Simulation summary

chlorine loss from adsorbed SiCl3I (SiCl3I* → SiCl2I* + Cl*) on the Ni/Si-terminated NiSi(010) slab with bulk axes b < a < c / harmonic transition-state theory on optB88-vdW//rev-vdW-DF2 (remark: the same calculation in rev-vdW-DF2 missed its lab check on barriers; only an estimate, as no saddle converged) / log10 of the forward rate constant in s⁻¹ (200 °C) 10.6 / log10 of the forward rate constant in s⁻¹ (300 °C) 10.9 / log10 of the forward rate constant in s⁻¹ (400 °C) 11.1 / log10 of the backward rate constant in s⁻¹ (300 °C, per site at unit coverages) -0.6 / log10 of the reaction probability per collision from the gas (300 °C) -0.3
a-SiO2 with 1.4 free OH/nm², reaction Si(HCOO)3* + HCOOH(g) → Si(HCOO)4* + H* (on O) at a top Si atom (originally bonded to 4 O), 1.45 nm² supercell / r2SCAN+rVV10 (remark: not checked against measurements; a state is an ion pair, not a neutral adsorbed molecule; a state may be metastable; another Si also takes a fifth neighbour, which the equation doesn't show; one patch of a glass that a learned potential made; the site is in a strained three-membered ring; the surface is metastable, as it has a lower form) / reaction energy of the ligand's uptake -1.00 eV
Co_i in amorphous La2Hf2O7, total charge 0, sample mean over the set of cells / r2SCAN meta-GGA (remark: a learned potential made the glass) / Bader charge of Co (at the start of migration) 0.22 e / net spin moment (at the start of migration) 1 μB / distance from Co to its nearest atom (at the start of migration) 1.79 Å / strain energy of the glass (at the start of migration) 0.58 eV
(0001) surface of GaN with an Cl : top-Ga ratio of 3 : 4, reaction Ga(tfac)* + Cl* + Htfac(g) → Ga(tfac)2* + HCl(g) (tfac = trifluoroacetylacetonate) at a top Ga atom (originally bonded to 3 N and 2 Cl), 1.05 nm² supercell / rev-vdW-DF2//r2SCAN+rVV10 (remark: not checked against measurements; a state may be metastable; crowded by its periodic images; the polar slab has an unscreened field) / reaction energy of the ligand's uptake 2.58 eV
Ge dangling bond with two Ge and one O back bonds near the Ge(001)/GeO2 interface, 0.9 Å into the Ge from interface 1, total charge 0, reaction: among the atoms of Ge-Cl + H2O, a step that breaks Ge-Cl and O-H and forms Ge-O, Ge-Cl, Ge-O and O-H / HSE06 hybrid DFT (remark: one path at one site in one model; a more direct path may be much lower; may include a change elsewhere in the stack; not checked against measurements) / forward barrier 0.73 eV / reverse barrier 0.84 eV
gas-phase protolysis Co(EtCp)2 + HCl → Co(EtCp)Cl + EtCpH, EtCpH: 1-ethylcyclopentadiene / transition-state theory with Eckart tunneling on PW6B95-D3(BJ)//ωB97X-D3(BJ) (remark: the same calculation in ωB97M-V missed its lab check on rates; part of the path wasn't followed, so the barrier may be higher; needs a change of spin, so may be far slower) / log10 of the rate constant in cm³ molecule⁻¹ s⁻¹ (100 °C, quartet path, high-pressure limit) -20.8 / log10 of the rate constant in cm³ molecule⁻¹ s⁻¹ (200 °C, quartet path, high-pressure limit) -19.1 / log10 of the rate constant in cm³ molecule⁻¹ s⁻¹ (300 °C, quartet path, high-pressure limit) -17.9 / log10 of the rate constant in cm³ molecule⁻¹ s⁻¹ (400 °C, quartet path, high-pressure limit) -17.1
otherwise hydrogen-terminated Ge(110) surface, reaction F* + H* → HF(g) (recombinative desorption) at two bonded surface atoms (Ge-F and Ge-H), 1.36 nm² supercell / HSE06-D3(BJ)//r2SCAN+rVV10 with a ωB97M-V cluster correction (remark: not checked against measurements) / reaction energy (to the separated products) 1.82 eV / reaction energy (to the adsorbed products, before desorption) 1.45 eV / desorption energy of the gaseous product 0.37 eV
interstitial H near the interface of SiO2 on the polar faces of Al0.25Ga0.75N, 3.6 Å into the amorphous SiO2 from interface 1, the metal face, (0001), of Al0.25Ga0.75N against SiO2, bonded to 1 O at charge +1, bonded to 1 Si at charge -1, Fermi level at the VBM of Al0.25Ga0.75N, against H2 molecules / r2SCAN meta-GGA (remark: one site in one model; its depth differs with its charge; not checked against measurements) / formation energy (charge +1) -1.63 eV
Pd/InP(110) (single adatom, bare surface) / HSE06//r2SCAN+rVV10 (remark: the same calculation in r2SCAN+rVV10 missed its lab check on barriers; the adatom is metastable, as it's lower once it enters or rearranges the surface; it may sink or react before it hops; it lies within the top layers, so is no ordinary adatom) / hopping diffusion barrier in the easiest direction 0.150 eV / hopping diffusion barrier in the second easiest direction 0.652 eV
clean (111) facet of bixbyite-structured In2O3, Si atom (in F3Si; bonded to 3 F, and to O of the surface) of reacted SiF4 (split into F3Si (on O) and F (on In)), coverage = 0.56/nm2 / PBEsol ΔSCF on r2SCAN+rVV10 geometries (remark: not checked against measurements; other products may be lower) / core-level Si 2p3/2 binding-energy shift (relative to Si bonded to 4 F in gaseous SiF4) -2.91 eV
clean GaAs(110), etch step *GaBr + HBr(g) → *GaBr-Br + H (on 1 As), where Br is shared with Ga (HBr splitting its H-Br bond; once the site has reacted with 1 HBr), cell area 1.35 nm² / HSE06-D3(BJ)//r2SCAN+rVV10 (remark: not checked against measurements; a barrierless path may exist; a higher saddle may lie on the way; the molecule first splits at other atoms; the saddle covers only a later part of the step) / activation barrier (from the start of the path) 1.05 eV / transition-state energy (relative to the separated reactants) -0.47 eV
hydroxylated monoclinic HfO2(-111), with 2.3 terminal OH and 2.3 bridging OH per nm², reaction Ni(CO)4 → Ni(CO)3* + CO (neutral ligand's displacement), 1.31 nm² cell / HSE06-D3(BJ)//r2SCAN+rVV10 (remark: not checked against measurements) / adsorption energy before reaction (negative if bound) -0.79 eV / reaction energy (from the separated reactants to the separated products) 0.19 eV / reaction energy (from the separated reactants to the separated products, at the best site found) 0.04 eV / reaction energy (from the separated reactants to the adsorbed products, before desorption) -0.36 eV / desorption energy of the gaseous product 0.55 eV
hydroxylated (-111) surface of monoclinic ZrO2 with 4.5 bridging OH groups per nm², band of the Hf-O stretch of O bonded to Hf and Zr (one mode per cell) at the reacting site before the step O-HfCl3* + H2O → O-HfCl2(OH)* + HCl (earlier: HfCl4 binds at O-H and loses Cl as HCl), 1.3 nm² surface cell / rev-vdW-DF2 (remark: such values missed their lab check in r2SCAN+rVV10) / harmonic wavenumber 720 cm-1
clean TiC(100), ordered monolayer of the thiol C18H38S (R-SH → RS* + ½ H2, R = octadecyl), 3.57 molecules/nm², 1 per cell / rev-vdW-DF2 (remark: this kind of calculation missed its lab check) / monolayer thickness (from the uncoated surface's top atom to the molecules', not counting H) 15.8 Å
α-AlF3(01-12) at its sixfold site, reaction Al(HCOO)3* → Al vacancy + Al(HCOO)3(g) at a top Al atom (originally bonded to 6 F), 1.92 nm² cell / rev-vdW-DF2//r2SCAN+rVV10 (remark: not checked against measurements; a state may be metastable) / desorption energy of the etch product 5.61 eV
Ge in place of one Si atom 0.4 Å below the Sc-terminated ScSi(010) surface, axes c < a < b / BEEF-vdW on rescaled rev-vdW-DF2 geometries (remark: the same calculation in rev-vdW-DF2 missed its lab check on pure metals; run without spin, though it may be magnetic) / substitution energy (Ge taken from solid Ge, Si returned to solid Si) -0.06 eV
unsupported ultrathin film of rutile-phase TiO2 (P42/mnm) consisting of 4 cation planes parallel to (110), 2×1 supercell of 38 Å², on each face 1 O sites each replaced by 2 Cl / PBEsol on r2SCAN+rVV10 geometries (remark: not checked against measurements; these methods wrongly put other TiO2 phases below rutile) / energy relative to the bulk rutile (P42/mnm) phase and free HCl and H2O at 0 K 76.4 meV per cation
aluminum nitride, Os_{Al} center, net magnetization 2 μB (q = +3), 1 μB (q = +2) / r2SCAN meta-GGA (remark: this method missed its lab check) / transition level above valence band (+3/+2) 0.15 eV / transition level below conduction band (+3/+2) 4.75 eV
amorphous gallium-zinc oxide (1:1 Ga:Zn), O atom (bonded to 2 Ga and 2 Zn at 1.84 to 2.41 Å), pristine structure from quench run 8 / r2SCAN meta-GGA (remark: such values missed their lab check; a learned potential made the glass) / quadrupole coupling C_Q of ¹⁷O 4.59 MHz / field-gradient asymmetry η 0.62
amorphous gallium-zinc oxide (2:1 Ga:Zn), Ga atom (bonded to 4 O; 3.63 Å from the defect) at an O vacancy (charge +2; the missing O was bonded to 2 Ga and 2 Zn; nearest metals Ga at 2.1 Å, Ga at 2.3 Å, Zn at 2.4 Å, Zn at 2.7 Å and Ga at 3.6 Å) / LAK on r2SCAN geometries (remark: such values missed their lab check; a learned potential made the glass) / quadrupole coupling C_Q of ⁷¹Ga 21.3 MHz
rutile SnO2 (space group P42/mnm), Fe on Sn's site, net spin 4 μB at charge 0 and 5 μB at charge -1 / HSE06 hybrid DFT / transition level above valence band (0/-1) 0.93 eV / transition level below conduction band (0/-1) 1.93 eV
wurtzite AlN(0001) film sandwiched between two Pt(111) electrodes under short-circuit boundary conditions, 8 cation planes thick, fcc Pt strained to fit the film, abrupt single-domain model, with 1/3 H added for each outermost cation at its top interface, polarized toward the top interface, planes counted from the interface that the polarization points away from / r2SCAN+rVV10 (remark: not checked against measurements; an electrode reconstructed) / density of states at the Fermi level in cation plane 1 0.0063 per eV per cation / density of states at the Fermi level in cation plane 2 0.0012 per eV per cation / density of states at the Fermi level in cation plane 3 0.00013 per eV per cation / density of states at the Fermi level in cation plane 4 2.3e-05 per eV per cation / density of states at the Fermi level in cation plane 5 5.7e-05 per eV per cation / density of states at the Fermi level in cation plane 6 0.00030 per eV per cation
gas-phase formation of In(CH3)F2 and CH4 from In(CH3)2F and HF by protonolysis / r2SCAN-D4//ωB97X-D3(BJ) / reaction enthalpy at 298 K -86.6 kJ/mol
interstitial H near the interface of SiO2 on Si0.75Ge0.25(110) strained to Si, z = 9.4 Å into Si0.75Ge0.25 from interface 2, at charge +1 1 Ge and 1 Si neighbours, at charge -1 1 Si neighbours / HISS (remark: one site in one model; a metastable level in HSE06; includes a wider rearrangement of the stack; the same calculation in HSE06 missed its lab check) / transition level above valence band of Si0.75Ge0.25 (+1/0) 0.94 eV
reaction Cu(dmap)2* → Cu(CH3N(CH3)CH2CH(CH2)O)(dmap)* + H* on Al-terminated θ-CuAl2(001), dmap: 1-dimethylamino-2-propoxide / harmonic transition-state theory on r2SCAN+rVV10//rev-vdW-DF2 (remark: the same calculation in rev-vdW-DF2 missed its lab check on barriers; a bond is so stretched that an adsorbate may be little more than its pieces) / log10 of the forward rate constant in s⁻¹ (200 °C) -5.6 / log10 of the forward rate constant in s⁻¹ (300 °C) -2.3 / log10 of the forward rate constant in s⁻¹ (400 °C) 0.0
V/W(100) (single adatom) / r2SCAN+rVV10 (remark: this method missed its lab check on barriers; the program warned about an electronic state; the slab's magnetism may be an artefact) / hopping diffusion barrier in the easiest direction 1.186 eV / hopping diffusion barrier in the second easiest direction 1.640 eV / barrier for exchange with a surface atom 2.159 eV
amorphous indium gallium zinc oxide with an atomic ratio of In:Ga:Zn = 3:1:2, O atom (bonded to 4 In; 2.78 Å from the defect) at an O vacancy holding two H (charge +2; as one H on metal and a hydroxyl; the missing O was bonded to 4 In; nearest metals In at 2.1 Å, In at 2.3 Å, In at 2.3 Å, In at 2.6 Å and Ga at 3.5 Å) / r2SCAN meta-GGA (remark: such values missed their lab check; a learned potential made the glass) / quadrupole coupling C_Q of ¹⁷O 1.19 MHz / field-gradient asymmetry η 0.69
Hf0.5Zr0.5O2 in space group Pca2₁ (No. 29), epitaxial constraint: polar phase (101), biaxial strain 0%, orientation of lowest energy for this phase, 1 SQS, Hf16Zr16O64 / r2SCAN+rVV10 (remark: not checked against measurements) / energy relative to the polar Pca21 film 0.0 meV per formula unit
layered hexagonal (held flat) Al0.75Sc0.25N with compensating vacancies on 2.08% of the cation sites and compensating vacancies on 2.08% of the N sites, stress-free, one quasi-random Al35Sc12N47 cell / DFT-LDA (remark: not checked against measurements) / energy relative to the wurtzite phase 43.2 meV per formula unit
aluminum dangling bond with three N neighbours plus an added H atom, near the interface of Si3N4 grown on the polar faces of Al0.25Ga0.75N, Al0.25Ga0.75N side of interface 1 with Si3N4 (Al0.25Ga0.75N(0001), metal polarity), distance 0.7 Å / HSE06 hybrid DFT (remark: one site in one model; a lower structure may be missing; not checked against measurements) / binding energy (positive if bound) relative to interstitial H 5.8 Å into the Al0.25Ga0.75N (Fermi level at mid-gap of Al0.25Ga0.75N) 0.10 eV / binding energy (positive if bound) relative to interstitial H 5.8 Å into the Al0.25Ga0.75N (Fermi level at the CBM of Al0.25Ga0.75N) 2.37 eV
orthorhombic rhodium silicide (space group Pnma, #62), Na_{i} center / optB86b-vdW on r2SCAN geometries (remark: not checked against measurements; it pushes an atom of Si off its site) / solution energy (against bulk Na) 4.35 eV
hexagonal osmium (space group P63/mmc, #194), vacancy-mediated migration of Ag, Os-site substitutional–vacancy pair, vacancy also on the Os site / optB86b-vdW on r2SCAN geometries (remark: not checked against measurements) / migration barrier (within the (001) plane) 3.05 eV / upper bound on the migration barrier (in all three dimensions) 3.21 eV / top of the highest hop in which the guest moves (above the lowest guest-vacancy pair) 1.53 eV / solute-vacancy binding energy (positive if they attract) 0.52 eV